Simulation summary

At the HSE06-D3//r2SCAN+rVV10 level, acetic acid adsorbed on Si(100)-(2×1), with one NH2 and one H on each dimer, and every NH2 on the same side of the row (undissociated, 0.85 molecules/nm²) (remark: not checked against measurements; at best metastable, as a reacted form is lower in r2SCAN+rVV10) shows an adsorption energy E$_{ads}$ (negative = exothermic) of -0.73 eV.

At the ωB97M-V//r2SCAN+rVV10 level, SiH3(NMe2) adsorbed on α-cristobalite SiO2(101) with 4.9 F per nm² (undissociated, 0.61 molecules/nm²) (remark: not checked against measurements) shows an adsorption energy E$_{ads}$ (negative = exothermic) of -0.42 eV.

At the ωB97M-V//r2SCAN+rVV10 level, Sb(NMe2)3 adsorbed on hydroxylated α-Al2O3(0001), with 15.3 bridging OH per nm² (undissociated, 0.73 molecules/nm²) (remark: not checked against measurements) shows an adsorption energy E$_{ads}$ (negative = exothermic) of -0.96 eV.

At the ωB97M-V//r2SCAN+rVV10 level, tBuNH2 adsorbed on fluorinated monoclinic HfO2(-111), with 18.3 F per nm² (undissociated, 0.76 molecules/nm²) (remark: not checked against measurements; the surface is metastable, as it has a lower form; a bond of the surface opens) shows an adsorption energy E$_{ads}$ (negative = exothermic) of -1.64 eV.